DFT results

When CuSO4 (Pnma) is calculated with r2SCAN, the highest mode slope is -1.1 cm-1/GPa, the highest mode Gruneisen parameter is -0.06, the least Gruneisen parameter of modes from 50 cm-1 is -0.1 and the bulk modulus is 66 GPa.